Calculated properties

At the DFT-r2SCAN level, a Hf-on-Al substitution next to an Y-on-Al substitution in corundum (alumina) (q = +1) (remark: such values missed their lab check, which had only other elements) shows an initial-state contribution to the Al 2p XPS binding-energy shift from the pristine crystal, averaged over 3 atoms 3.0 Å from the defect centre of 0.45 eV.
According to DFT-r2SCAN, a S-on-N substitution next to a S-on-N substitution in aluminum nitride (AlN) (q = 0) (remark: such values missed their lab check, which had only other elements) has an initial-state Al 2p core-level binding energy shift relative to the pristine crystal for an atom 1.8 Å from the defect center of -0.82 eV, an initial-state Al 2p core-level binding energy shift relative to the pristine crystal for an atom 2.6 Å from the defect center of 0.41 eV, an initial-state Al 2p core-level binding-energy shift relative to the perfect crystal (single atom 2.7 Å from the defect center, lower value of the 2 inequivalent sites at that distance) of 0.25 eV, an Al 2p BE shift vs. defect-free bulk in the initial-state approximation (single atom 2.7 Å from the defect centre, higher-valued of 2 environments at this distance) of 0.39 eV, an initial-state Al 2p core-level binding energy shift relative to the pristine crystal for an atom 2.8 Å from the defect center of 0.34 eV and an initial-state Al 2p core-level binding energy shift relative to the pristine crystal for an atom 3.3 Å from the defect center of -0.39 eV.